Simulation summary

formula  system  theory  remark  result
bare β-Si<sub>3</sub>N<sub>4</sub> (0001) surface  C atom (in C5H5Mg; bonded to H and 2 C, and to Si of the surface; one of 2 alike) of reacted MgCp2 (split into C5H5Mg (on N and Si) and C5H5 (on Si)), surface concentration Γ = 0.67 nm⁻²  r2SCAN on r2SCAN+rVV10 geometries  the surface is metastable, as it has a lower form; other products may be lower  initial-state Bader charge of C (no core hole) -0.61 e; Bader charge on C in the core-hole state, including the charge of the hole -1.31 e; number of electrons gained by the adsorbate on core-hole formation from Bader analysis, which overestimates the charge transfer 0.39; max–min spread in initial-state C 1s chemical shifts among like atoms 0.30 eV
bare AlN(10-10)  C atom (in C5H2F5O2; bonded to 3 F and C) of reacted hexafluoroacetylacetone (enol) (split into C5H2F5O2 (on Al and N) and F (on Al)), coverage 1.08 per nm²  r2SCAN on r2SCAN+rVV10 geometries  other products may be lower; less sure, as electrons probably drifted into a level that the hole pulls down  Bader charge on C in the core-hole state, including the charge of the hole 0.84 e; number of electrons gained by the adsorbate on core-hole formation from Bader analysis, which overestimates the charge transfer 0.44
4H-silicon carbide  complex of a N atom occupying a C lattice site and a C-on-Si antisite defect, polytype 4H, defect charge -1, positions: Si (4-fold C coordination, 1.88-1.89 Å) and C (4-fold Si coordination, 1.88-1.90 Å)  r2SCAN  -  C Bader charge (one atom, 1.5 Å from the defect center) -0.30 e; 3-atom average of the C net atomic charge (Bader) at 2.1 Å from the defect center -2.07 e; 3-atom average of the Si net atomic charge (Bader) at 2.5 Å from the defect center 2.82 e; 3-atom average of the Si net atomic charge (Bader) at 3.6 Å from the defect center 2.73 e; 2-atom average of the C net atomic charge (Bader) at 3.9 Å from the defect center -2.74 e; 2-atom average of the C net atomic charge (Bader) at 4.1 Å from the defect center -2.74 e
adsorbate-free Mo(110)  C atom (bonded to H, 2 C and Ru; one of 4 alike) of intact adsorbed Ru(EtCp)2, surface concentration Γ = 0.89 nm⁻²  r2SCAN on r2SCAN+rVV10 geometries  partly dissociated, with a bond stretched by over 18%  initial-state Bader charge of C (no core hole) -0.20 e; max–min spread in initial-state C 1s chemical shifts among like atoms 0.11 eV
adsorbate-free Pd(111)  C atom (bonded to O and 2 C, and to Pd of the surface; C-O 1.32 Å, C-C 1.46 to 1.51 Å, C-surface Pd 2.19 Å) of intact adsorbed acetylacetone (enol), surface concentration Γ = 0.95 nm⁻²  r2SCAN on r2SCAN+rVV10 geometries  -  initial-state Bader charge of C (no core hole) 0.70 e; Bader charge on C in the core-hole state, including the charge of the hole -0.43 e; number of electrons gained by the adsorbate on core-hole formation from Bader analysis, which overestimates the charge transfer 0.92
adsorbate-free Ta(110)  C atom (in C2H5Ga; bonded to 2 H, C and Ga) of reacted GaEt3 (split into C2H5Ga (on Ta), C2H5 (on Ta), C2H4 (on Ta) and H (on Ta)), surface concentration Γ = 0.81 nm⁻²  r2SCAN on r2SCAN+rVV10 geometries  other products may be lower  initial-state Bader charge of C (no core hole) -0.32 e
hydroxylated α-Al2O3(0001), with 15.3 bridging OH per nm²  C atom (bonded to 2 H, O and C; one of 5 alike) of intact adsorbed Nb(OEt)5, coverage 0.73 per nm²  r2SCAN on r2SCAN+rVV10 geometries  -  initial-state Bader charge of C (no core hole) 0.55 e; Bader charge on C in the core-hole state, including the charge of the hole -0.53 e; number of electrons gained by the adsorbate on core-hole formation from Bader analysis, which overestimates the charge transfer 0.09; max–min spread in initial-state C 1s chemical shifts among like atoms 0.28 eV
hydroxylated m-HfO<sub>2</sub>(-111) surface with terminal OH, bridging OH and H<sub>2</sub>O coverages of 2.3, 2.3 and 2.3 nm⁻²  C atom (in C4H12NSi; bonded to 2 H, N and C; C-N 1.48 Å, C-C 1.52 Å) of the adsorbed product of the step O-H* + SiH2(NEt2)2 → O-SiH2(NEt2)* + HNEt2, surface concentration Γ = 0.76 nm⁻²  r2SCAN on r2SCAN+rVV10 geometries  the product may have lower forms  initial-state Bader charge of C (no core hole) 0.36 e; Bader charge on C in the core-hole state, including the charge of the hole -0.77 e; number of electrons gained by the adsorbate on core-hole formation from Bader analysis, which overestimates the charge transfer 0.13